alpha-quartz silica, Ir_Si center, charge 0, spin 3/2, about C1 symmetry, nucleus: O with 1 Si at 1.61 Å and 1 Ir at 1.84 Å, part of the defect, 1.84 Å from the atom with the most spin; PBEsol on HSE06 geometries; isotropic hyperfine interaction with the oxygen-17 nucleus: -2.84 MHz; ¹⁷O anisotropic hfi parameter (A∥ − a)/2: 7.28 MHz; eQV_zz/h at the ¹⁷O nucleus: -4.54 MHz; spin-up minus spin-down electron count in the atom's Voronoi cell: 0.288 electrons
sapphire (alumina), V_O-V_O complex, charge +1, spin 1/2, about Ci symmetry, nucleus: O with 4 Al at 1.86 to 1.99 Å, 1.94 Å from the atom with the most spin, mean of 2 alike; PBEsol on HSE06 geometries; isotropic hyperfine interaction with the oxygen-17 nucleus: -10.1 MHz; ¹⁷O anisotropic hfi parameter (A∥ − a)/2: -3.05 MHz; eQV_zz/h at the ¹⁷O nucleus: 1.76 MHz; spin-up minus spin-down electron count in the atom's Voronoi cell: 0.025 electrons